Formula	System	Functional	Remark	E_seg vs. substitutional solute in bulk Cu (E_seg < 0: segregation favored) [eV]
Mo at the Σ5 (310)[001] symmetric tilt grain boundary in fcc Cu	substituting for Cu 1.6 Å from the boundary plane, one solute atom per 0.81 nm²	DFT-r2SCAN	this method missed its lab check	-0.26